DFT results

crystal, system, functional, remark, log10 of the uptake rate on TiN(100) over that on SiO2 (150 °C), log10 of the uptake rate on TiN(100) over that on SiO2 (250 °C)
bare TiN(100) versus amorphous SiO2 with 4.1 OH per nm², "initial uptake of HfCl4 after the inhibitor (dimethylamino)trimethylsilane (100 Pa; a full layer wherever it stays), precursor at 10 Pa", transition-state theory on rev-vdW-DF2//r²SCAN+rVV10 (no better than guessing on published processes), "this method missed its lab check on sticking probabilities; first steps on ideal surfaces, not a film's selectivity; one patch of a glass that a learned potential made; the slab has a lower form; this approach missed its lab check on selectivity; uptake on SiO2 may be too high; uptake on TiN(100) may be too high", 16.5, 14.3